DFT results

At the r²SCAN+rVV10 level, the band of the wag of NH2 bonded to Hf and Si (mixed with the rock of NH2 bonded to Si; twist of NH2 bonded to Hf and Si; the higher in wavenumber of 2 such; one mode per cell) at the reacting site after the step N-HfCl(NH2)2* + NH3 → N-Hf(NH2)3* + HCl (earlier: HfCl4 binds at N-H and loses Cl as HCl, then NH3 replaces the grafted group's Cl with NH2, releasing HCl (twice)) on β-Si3N4(0001) (NH2: 6.0 nm⁻², NH: 6.0 nm⁻²) (cell area 1.5 nm²) (remark: not checked against measurements; the product may have lower forms) shows a surface-normal component of the infrared intensity per cell of 19 km/mol.
According to DFT-PBEsol, the band of the symmetric Si-Cl stretch of Cl bonded to Si (mixed with the Si-Si stretch of SiH bonded to two Cl and Si; one mode per cell) at the reacting site after the step SiHCl3(g) → SiHCl2* + Cl* (at the two atoms of one dimer (bare Si and bare Si)) on otherwise Cl-covered Si(001)-2×1 (2.4 nm² cell) (remark: not checked against measurements; the product may have lower forms; rough, from few k-points) has an absolute IR intensity A per cell (E ∥ surface, both directions summed) of 23 km/mol.
According to rev-vdW-DF2, the band of the Si-O stretch of OH bonded to Hf and Si (one mode per cell) at the reacting site before the step O-HfI3* + NH3 → O-HfI2(NH2)* + HI (earlier: HfI4 binds at O-H and loses I as HI) on α-cristobalite SiO2(101) with 4.9 single silanols per nm² (1.6 nm² cell) (remark: not checked against measurements; less sure, as it couples to atoms that were held) has a surface-normal component of the infrared intensity per cell of 48 km/mol.
At the r²SCAN+rVV10 level, the band of the O-C stretch of CH3 bonded to O (one mode per cell) at the reacting site before the step OMe* → O* + CH3* (earlier: OMe is adsorbed alone) on Ru(0001) with no preadsorbed species (cell area 1.0 nm²) (remark: not checked against measurements) shows a surface-normal component of the infrared intensity per cell of 56 km/mol.
According to rev-vdW-DF2, the band of the bend of OH bonded to two Hf (the 3rd highest in wavenumber of 3 such; one mode per cell) at the reacting site after the step O-H* + HfCl4 → O-HfCl3* + HCl on OH-covered monoclinic HfO2(-111) (2.3 terminal OH nm⁻², 2.3 bridging OH nm⁻²) (cell area 1.3 nm²) (remark: not checked against measurements; the product may have lower forms) has a surface-normal component of the infrared intensity per cell of 64 km/mol.
At the DFT-PBEsol level, the band of the bend of OH bonded to two Al (the 2nd highest in wavenumber of 4 such; 2 modes per cell) at the reacting site after the step O-H* + MoF6 → O-MoF5* + HF on hydroxyl-covered (0001) face of alpha-Al2O3 with 15.3 bridged OH groups/nm² (cell area 1.4 nm²) (remark: not checked against measurements; the product may have lower forms) shows a surface-normal component of the infrared intensity per cell of 15 km/mol.
According to DFT-PBEsol, the band of the O-H stretch of OH bonded to Ga (one mode per cell) at the reacting site before the step O-H* + SiMe3(NMe2) → O-SiMe3* + HNMe2 on amorphous InGaZnO4 surface carrying 6.9 × 10¹⁴ OH/cm² (cell area 1.2 nm²) (remark: not checked against measurements; one small patch, and a learned potential made the glass) has a surface-normal component of the infrared intensity per cell of 12 km/mol.